Calculated properties

1. titanium disilicide (Fddd), C54, cell axes b < a < c, all-round equal tensile stress: DFT-PBEsol (remark: not checked against measurements; in r2SCAN an instability sets in before the peak) theoretical strength in hydrostatic tension at the first true-stress peak 23.1 GPa, mean linear engineering strain corresponding to the ideal strength 14 %